DFT results

SrCaMn$_{2}$O$_{5}$ in Pmmm, No. 47 by r2SCAN+rVV10 -> electronic DOS in a window of about ±0.2 eV centered on the Fermi energy 0.111 states/eV per atom, spin polarisation of the electronic states near the Fermi level 46.47 %, largest on-site spin moment 3.325 μ_B
Na$_{4}$MgMn$_{3}$F$_{12}$ in Cmmm, No. 65 by PBE+U -> largest on-site spin moment 4.670 μ_B